Calculated properties

tetragonal AgAuZr2 (I4/mmm), zinc dopant on a silver site (Zn_{Ag}), 1 out of 8 | HSE06 | ΔE_sub -0.53 eV
rhombohedral CoB2SnO6 (R-3), fluorine dopant on an oxygen site (F_{O}), 1 out of 18 | PBEsol | net spin magnetic moment per cell 8 μB | largest single-site spin moment (m_max) 2.390 μB
monoclinic ordered InP0.4Sb0.6 (Cm), neutral antimony-on-indium antisite (Sb_{In}) (site 3 of 5), 40-atom simulation cell | HSE06 (remark: doubtful) | net spin magnetic moment per cell 0.500 μB | largest single-site spin moment (m_max) 0.073 μB
ferroelectric LiNbO3 (R3c), Zn substituting for Nb, 1 in 8 | r2SCAN | net spin magnetic moment per cell 3 μB | largest single-site spin moment (m_max) 0.708 μB
rhombohedral AuNiPd2 (10-10) (R-3m), 6.4 Å thick | HISS | density of states within about 0.2 eV of the Fermi energy 0.231 states/eV per atom | spin polarisation in the vicinity of the Fermi level -14.99 % | largest single-site spin moment (m_max) 1.571 μB
TiCuGeSi (P4/nmm) | PBEsol | atomic volume 13.9 A^3/atom
tetragonal Co8Fe (I4/mmm) | optPBE-vdW (remark: doubtful: it includes the strain energy of another functional's geometry) | enthalpy of formation 0.03 eV/atom
tetra-auricupride (CuAu), (101) slab, 6.6 Å thick | r²SCAN+SOC | density of states within about 0.2 eV of the Fermi energy 0.314 states/eV per atom
tetragonal Al4AgCuNi6 (I4/mmm) | PET-OMat-S (machine-learned potential) | atomic volume 12.3 A^3/atom
orthorhombic LiK2Sb (Cmcm), zinc dopant on a lithium site (Zn_{Li}), 1 out of 8 | mBEEF (remark: doubtful: it includes the strain energy of another functional's geometry) | ΔE_sub 1.19 eV
monoclinic ScBaTe3 (110) (C2/m), 11.0 Å thick | PBEsol | calculated minimum vertical band gap 1.271 eV
hexagonal InNbTaC (P-6m2) | PBEsol | incompressibility 180 GPa
monoclinic BiNb5 (C2/m), tin dopant on a bismuth site (Sn_{Bi}), 1 out of 4 | r²SCAN+SOC (remark: doubtful: it includes the strain energy of another functional's geometry) | ΔE_sub -1.02 eV
monoclinic PbGe2Br6 (C2/m), nanosheet, 3-layer | HISS | electron effective mass 0.30 m_0
tetragonal Bi4Pd3CaBa2 (P-4m2), neutral bismuth vacancy defect (Vac_{Bi}) (site 3 of 3), vs. pure elements, 30 atoms/cell | r²SCAN+SOC (remark: doubtful: it includes the strain energy of another functional's geometry) | E_form 1.96 eV
tetragonal Mn2CaBaO5 (P4/mmm), bismuth dopant on a calcium site (Bi_{Ca}), 1 out of 4 | r2SCAN (remark: not the ground state) | a 3.897 angstrom | c lattice constant 7.588 angstrom | average bond length at the dopant site (8 nearest neighbors) 2.473 angstrom | atomic volume change ΔΩ/Ω0 2.052 %
cubic W7Ta (Pm-3), hafnium dopant on a tantalum site (Hf_{Ta}), 1 out of 8 | r2SCAN | a 5.084 angstrom | average bond length at the dopant site (12 nearest neighbors) 2.867 angstrom | atomic volume change ΔΩ/Ω0 0.208 %
cubic Mo3Ta (110) (Fm-3m), 13.4 Å thick | r²SCAN+SOC | work function Φ 4.53 eV
cubic antiperovskite Ca3GeO (Pm-3m) | MACE-MPA-0+D3(BJ) (machine-learned potential) | longitudinal wave velocity of the polycrystalline aggregate 6.141 km/s | transverse acoustic velocity vT in polycrystalline form 3.818 km/s | ΘD (elastic) 453.7 K
double perovskite La2MgGeO6, cadmium dopant on a lanthanum site (Cd_{La}), 1 out of 6 | MACE-MPA-0 (machine-learned potential) | ΔE_sub 6.56 eV
monoclinic Ga8P2As3Sb3 (Pm), neutral gallium vacancy defect (Vac_{Ga}) (site 4 of 8), vs. pure elements, 32 atoms/cell | PBEsol (remark: doubtful) | E_form 2.40 eV
Ca2MgRh3 (P63/mmc) | r2SCAN | density of states within about 0.4 eV of the Fermi energy 0.785 states/eV per atom
rhombohedral Al3Pd3PtGe (R3), lithium dopant on a palladium site (Li_{Pd}), 1 out of 12 | SevenNet-l3i5 (machine-learned potential) | ΔE_sub 0.76 eV
hexagonal CrGe (10-10) (P6/mmm), 10.0 Å thick | LDA (remark: doubtful: it includes the strain energy of another functional's geometry) | surface formation energy 2.11 J m⁻²